Pb7CrZr8O24 (space group #1)
functional: B3LYP
remark: the magnetic order is undecided
net magnetization: 0.1 Bohr magnetons per atom

MnTiSe4 (space group #10)
functional: optB88-vdW
net magnetization: 0.0 Bohr magnetons per atom